Crystal; Symmetry; Case; Method; Remark; Result
Ti₅CuSb₃; P6₃/mcm, hexagonal; -; GAM; -; DOS within ~0.4 eV of EF 0.788 states/eV per atom
Ni6SiS2; I4mm; Ga substituting for Si, 1 in 4; DFT-HSE06; doubtful: the cells may differ in a second way, such as a distortion that only some of them made, so their differences needn't come from the stated change; DOS within ~0.4 eV of EF 0.369 states/eV per atom
Mg₂NdSi₂; P4/mmm, tetragonal; -; DFT-HSE06; -; "DOS within ~0.4 eV of EF 0.283 states/eV per atom; spin polarization near the Fermi level 6.47 %; highest spin magnetic moment among all atomic sites 3.045 Bohr magnetons"
IrGe₄; P3₁21, trigonal; rhenium-on-iridium substitution, 1/6 substitution; HISS; -; DOS within ~0.4 eV of EF 0.221 states/eV per atom
Ru3Rh2CoAl6; Immm; neutral Rh vacancy, 24-atom cell; HISS; -; DOS within ~0.4 eV of EF 0.225 states/eV per atom
NbMnFeAl; F4̄3m, cubic; neutral aluminum on the niobium site, 32-atom host supercell; MS1; -; "DOS within ~0.4 eV of EF 0.538 states/eV per atom; spin polarization near the Fermi level -70.39 %; net spin magnetisation per cell 9.994 Bohr magnetons; highest spin magnetic moment among all atomic sites 2.524 Bohr magnetons"
A15 Nb₃Sn; -; nickel-on-tin substitution, 1/8 substitution; DFT (LDA); -; DOS within ~0.4 eV of EF 1.179 states/eV per atom
BaCaN4; C2; C substituting for N (site 2 of 2), 1 in 16; DFT-r2SCAN; -; DOS within ~0.4 eV of EF 0.440 states/eV per atom
Ca₂Pt₄ZnSn₃; C222, orthorhombic; cadmium-on-tin substitution (4-fold site), 1/9 substitution; BEEF-vdW; -; DOS within ~0.4 eV of EF 0.474 states/eV per atom
Pt₂Ge; P31m, trigonal; bismuth-on-germanium substitution (site 1 of 2), 1/18 substitution; DFT-r2SCAN; -; DOS within ~0.4 eV of EF 0.191 states/eV per atom
MgPd₂Cu; P4/mmm, tetragonal; -; DFT-r2SCAN; -; DOS within ~0.4 eV of EF 0.241 states/eV per atom
Zr3SiO; Cmcm; Pb substituting for Zr (site 2 of 2), 8.33% Pb; DFT-HSE06; -; DOS within ~0.4 eV of EF 0.388 states/eV per atom
MoPt₃Ni₃; P6₃/m, hexagonal; neutral vacant nickel site, 28-atom host supercell; DFT-PBEsol; -; DOS within ~0.4 eV of EF 0.986 states/eV per atom
Ag₆GaAl; P4/mmm, tetragonal; cadmium-on-silver substitution (next to 8 Ag and 4 Ga), 1/24 substitution; MS1; -; DOS within ~0.4 eV of EF 0.295 states/eV per atom
BaZn₂Al; R3m, rhombohedral; neutral aluminum on the zinc site (site 1 of 2), 32-atom host supercell; WC; -; DOS within ~0.4 eV of EF 0.616 states/eV per atom
Ta₂Sn; I4/mmm, tetragonal; lead-on-tantalum substitution, 1/18 substitution; optB88-vdW; -; DOS within ~0.4 eV of EF 0.539 states/eV per atom
Sc₄Au₃Ge; R3̄m, rhombohedral; neutral vacant gold site (next to 3 Au, 3 Ge and 8 Sc), 32-atom host supercell; r2SCAN+SOC; doubtful: the average over energy may be far from the value at the Fermi level itself, and can even change the other way; DOS within ~0.4 eV of EF 0.671 states/eV per atom
BaZnSn; P6₃/mmc, hexagonal; gallium-on-zinc substitution, 1/8 substitution; DFT-HSE06; -; DOS within ~0.4 eV of EF 0.302 states/eV per atom
HfNb₂Fe₉; R3̄m, rhombohedral; vanadium-on-niobium substitution, 1/6 substitution; optPBE-vdW; doubtful; "DOS within ~0.4 eV of EF 1.248 states/eV per atom; spin polarization near the Fermi level -11.08 %; net spin magnetisation per cell 27.28 Bohr magnetons; highest spin magnetic moment among all atomic sites 1.499 Bohr magnetons"
Sr₂Zr₂Sb₂OF₂; I4/mmm, tetragonal; neutral native fluorine interstitial, 36-atom host supercell; DFT-r2SCAN; -; DOS within ~0.4 eV of EF 0.263 states/eV per atom
Ti3AuN; Pm-3m; -; r2SCAN+rVV10; -; "DOS within ~0.4 eV of EF 0.647 states/eV per atom; spin polarization near the Fermi level 38.87 %; highest spin magnetic moment among all atomic sites 0.265 Bohr magnetons"
TaNbW₂Co₁₂; P3m1, trigonal; neutral vacant tungsten site (site 2 of 2), 48-atom host supercell; DFT-r2SCAN; -; "DOS within ~0.4 eV of EF 0.682 states/eV per atom; spin polarization near the Fermi level -42.78 %; net spin magnetisation per cell 23.32 Bohr magnetons; highest spin magnetic moment among all atomic sites 1.379 Bohr magnetons"
Mg3Pt4Zn; C2/m; Hg substituting for Zn, 1 in 4; DFT-PBEsol; -; DOS within ~0.4 eV of EF 0.257 states/eV per atom
MgRh2In; Fm-3m; Ag substituting for Rh, 1 in 16; MGGAC; -; DOS within ~0.4 eV of EF 0.281 states/eV per atom
ZrTiCSe; P6̄m2, hexagonal; neutral vacant selenium site (next to 6 Zr), 32-atom host supercell; DFT-r2SCAN; -; DOS within ~0.4 eV of EF 0.339 states/eV per atom
Ti₅Pd; Cmmm, orthorhombic; tungsten-on-titanium substitution (site 3 of 3), dopant: W, 5%; DFT-r2SCAN; -; DOS within ~0.4 eV of EF 1.223 states/eV per atom
TaRuSi; P2₁/m, monoclinic; -; DFT-r2SCAN; -; DOS within ~0.4 eV of EF 0.582 states/eV per atom
Sc₄SSe₅; C2/m, monoclinic; bromine-on-selenium substitution (site 1 of 3), 1/15 substitution; DFT-r2SCAN; -; DOS within ~0.4 eV of EF 0.083 states/eV per atom
Ag2Cu; P4/mmm; -; r2SCAN+D3(BJ)-ATM+SOC; -; DOS within ~0.4 eV of EF 0.264 states/eV per atom
IrCu₂Al₃; P4/mmm, tetragonal; neutral aluminum on the iridium site, 24-atom host supercell; DFT-HSE06; -; DOS within ~0.4 eV of EF 0.221 states/eV per atom
Ti2VTa2C5; Cm; -; DFT-PBEsol; -; DOS within ~0.4 eV of EF 0.336 states/eV per atom
BaNiPdP₄; I4̄m2, tetragonal; -; DFT (LDA); doubtful; DOS within ~0.4 eV of EF 0.352 states/eV per atom